DFT results

| crystal | symmetry | case | measured | method | remark | result |
|---|---|---|---|---|---|---|
| orthorhombic TaNbCN | Pmm2, no. 25 | ε_[010] = +2%, uniaxial | - | SCAN | - | electronic density of states near the Fermi level (within about 0.2 eV) 0.520 states/eV per atom; strain energy 10.76 meV per atom; stress along the uniaxial loading direction (positive for tension) 14.90 GPa |
| fcc Ir | Fm-3m | - | shear modulus 210 GPa (fcc), Young's modulus 524 GPa (bulk value), C11 580 GPa (fcc, 298 K), C12 242 GPa (fcc, 298 K) | r²SCAN | - | electronic density of states near the Fermi level (within about 0.2 eV) 0.874 states/eV per atom; average vF 8.241 10⁵ m/s; VRH shear modulus G 233.0 GPa; aggregate Young's modulus Y (VRH) 576.2 GPa; c11 619.1 GPa; c12 237.4 GPa |
| orthorhombic Cu3CTe | Pmmm, no. 47 | - | - | GGA-PBEsol | - | electronic density of states near the Fermi level (within about 0.2 eV) 0.683 states/eV per atom |
| hexagonal Ni6Ge2P | P-62m, no. 189 | - | - | DFT-LDA | - | electronic density of states near the Fermi level (within about 0.2 eV) 0.214 states/eV per atom |
| CaIn2Si2 | P4mm | - | - | GGA-PBE | doubtful | electronic density of states near the Fermi level (within about 0.2 eV) 0.143 states/eV per atom |
| cubic copper | Fm-3m, no. 225 | - | - | r2SCAN+rVV10 | - | electronic density of states near the Fermi level (within about 0.2 eV) 0.283 states/eV per atom; average vF 11.51 10⁵ m/s |
| WReSe4 | P-6m2 | - | - | optB88-vdW | - | electronic density of states near the Fermi level (within about 0.2 eV) 0.564 states/eV per atom |
| tetragonal GeOSe | P4/nmm, no. 129 | with the lattice vectors of ZrOSe | - | LDA (VWN) | - | electronic density of states near the Fermi level (within about 0.2 eV) 0.457 states/eV per atom |
| trigonal K2PbHfO4 | P-3m1, no. 164 | - | - | RPBE | - | electronic density of states near the Fermi level (within about 0.2 eV) 0.745 states/eV per atom |
| MoTe2 | - | sheet, +1.5% uniaxial strain in its plane, at right angles to a shortest lattice vector, other dimensions held | - | GGA-PBEsol | doubtful | electronic density of states near the Fermi level (within about 0.2 eV) 0.245 states/eV per atom |
| orthorhombic In4SbBi3 | Amm2, no. 38 | under uniaxial strain of +1.6% in the [010] direction, other dimensions fixed | - | GGA-PBEsol | - | electronic density of states near the Fermi level (within about 0.2 eV) 0.307 states/eV per atom; strain energy 1.521 meV per atom; stress along the uniaxial loading direction (positive for tension) 1.020 GPa |
| tetragonal Ir2Ag2AlAs | P4mm, no. 99 | - | - | GGA-PBEsol | doubtful | electronic density of states near the Fermi level (within about 0.2 eV) 0.196 states/eV per atom |
| Fe4S3Te | P4mm | - | - | PBE+D3(BJ) | - | electronic density of states near the Fermi level (within about 0.2 eV) 0.630 states/eV per atom; spin polarization near the Fermi level -7.02 %; maximum local spin moment 0.165 μB |
| rhombohedral HfMoVC2 | R3m, no. 160 | - | - | GGA-PBEsol | - | electronic density of states near the Fermi level (within about 0.2 eV) 0.314 states/eV per atom; direction-averaged Drude plasma frequency 3.850 eV; intraband plasma frequency ωp (E ∥ ab) 3.924 eV; ħω_p,c 3.697 eV; orientationally averaged ρλ figure of merit 16.87 10⁻¹⁶ Ω m²; ab-plane ρ × λ 16.30 10⁻¹⁶ Ω m² |
| tetragonal Sr2CuO2Br2 | I4/mmm, no. 139 | under uniaxial strain of +2.25% in the [001] direction, other dimensions fixed | - | r2SCAN+D3(BJ) | - | electronic density of states near the Fermi level (within about 0.2 eV) 0.120 states/eV per atom; strain energy 0.632 meV per atom; stress along the uniaxial loading direction (positive for tension) 0.566 GPa |
| C49 zirconium disilicide | - | - | - | GGA-PBEsol | - | electronic density of states near the Fermi level (within about 0.2 eV) 0.239 states/eV per atom |
| monoclinic W7Ta | C2/m, no. 12 | - | - | GGA-PBE | - | electronic density of states near the Fermi level (within about 0.2 eV) 0.393 states/eV per atom |
| orthorhombic V2ZrSnH2 | Pmm2, no. 25 | - | - | DFT-LDA | - | electronic density of states near the Fermi level (within about 0.2 eV) 0.582 states/eV per atom |
| rhombohedral Hf2CN | R-3m, no. 166 | - | - | vdW-DF2 | - | electronic density of states near the Fermi level (within about 0.2 eV) 0.248 states/eV per atom; average vF 8.331 10⁵ m/s |
| Cd2AgZn | Fm-3m | - | - | RPBE | - | electronic density of states near the Fermi level (within about 0.2 eV) 0.229 states/eV per atom; average vF 13.84 10⁵ m/s |
| orthorhombic Ni2GaAs | Pmc21, no. 26 | +2% isotropic strain within the (001) plane | - | RPBE | - | electronic density of states near the Fermi level (within about 0.2 eV) 0.381 states/eV per atom |
| trigonal InGa2SbBi2 | P3m1, no. 156 | -0.75% isotropic strain within the (0001) plane | - | r²SCAN | - | electronic density of states near the Fermi level (within about 0.2 eV) 0.038 states/eV per atom; strain energy 1.127 meV per atom; ⟨σ∥⟩ (tension positive) -0.692 GPa |
| monoclinic HfZrSiGe | Pm, no. 6 | +2% isotropic strain within the (001) plane | - | LAK | - | electronic density of states near the Fermi level (within about 0.2 eV) 0.286 states/eV per atom |
| RuCo2 | P-3m1 | - | - | PW91 | not the ground state | electronic density of states near the Fermi level (within about 0.2 eV) 1.430 states/eV per atom; average vF 3.307 10⁵ m/s; spin polarization near the Fermi level -23.13 %; maximum local spin moment 1.372 μB |
| orthorhombic Co2CuNi | Cmmm, no. 65 | - | - | PW91 | - | electronic density of states near the Fermi level (within about 0.2 eV) 1.122 states/eV per atom; average vF 2.687 10⁵ m/s; spin polarization near the Fermi level -71.23 %; maximum local spin moment 1.662 μB |
| orthorhombic CdPbH3F3 | Pmmm, no. 47 | - | - | GGA-PBE | - | electronic density of states near the Fermi level (within about 0.2 eV) 0.175 states/eV per atom |
| trigonal platinum dibismuthide | P-3m1, no. 164 | initial space group C2/m | - | GGA-PBE | - | electronic density of states near the Fermi level (within about 0.2 eV) 0.640 states/eV per atom; relative energy E_rel (reference: Pa-3 structure) 43.35 meV per atom |
| orthorhombic Ti3Al5 | Pmmm, no. 47 | +1.5% isotropic strain within the (001) plane | - | r²SCAN | - | electronic density of states near the Fermi level (within about 0.2 eV) 0.535 states/eV per atom; strain energy 4.669 meV per atom; ⟨σ∥⟩ (tension positive) 3.240 GPa |
| rock-salt indium(II) selenide | - | - | - | r²SCAN | - | electronic density of states near the Fermi level (within about 0.2 eV) 0.483 states/eV per atom; average vF 8.456 10⁵ m/s; VRH shear modulus G 12.33 GPa; aggregate Young's modulus Y (VRH) 34.54 GPa; c11 68.74 GPa; c12 52.27 GPa |
| tetragonal Ba2TiTaO6 | P4/mmm, no. 123 | +1.2% isotropic strain within the (100) plane | - | GGA-PBE | - | electronic density of states near the Fermi level (within about 0.2 eV) 0.223 states/eV per atom |
| hexagonal ZrCrN2 | P-6m2, no. 187 | with the lattice vectors of ZrWN2 | - | MS2 | - | electronic density of states near the Fermi level (within about 0.2 eV) 0.373 states/eV per atom; average vF 4.866 10⁵ m/s; spin polarization near the Fermi level 13.78 %; maximum local spin moment 2.931 μB |
| trigonal PdAl2Si2 | P-3m1, no. 164 | - | - | GGA-PBEsol | - | electronic density of states near the Fermi level (within about 0.2 eV) 0.303 states/eV per atom |